## CsCl-type FeSi, -1% biaxial strain in the (111) plane
GGA-PBEsol results
lowest optical phonon at the zone centre (negative if imaginary): 302.8 cm⁻¹

## NbTaAl10 (P312)
PET-OMat-S (machine-learned potential) results
lowest optical phonon at the zone centre (negative if imaginary): 127.2 cm⁻¹

## PdSO4 (C2/c)
GGA-PBEsol results
lowest optical phonon at the zone centre (negative if imaginary): 101.4 cm⁻¹

## Al4NP2Sb (P-4m2)
HSE03 results
lowest optical phonon at the zone centre (negative if imaginary): 69.49 cm⁻¹